First-principles data

Q: What does r2SCAN meta-GGA give for a vanadium dopant on a W site in hexagonal tungsten disilicide (1 in 9)?
A: The cell length a is 4.586 Å, the lattice parameter c is 6.543 Å, the average of the 10 shortest interatomic distances from the doping site is 2.578 Å and the ΔV_atom/V_atom is -0.690 %.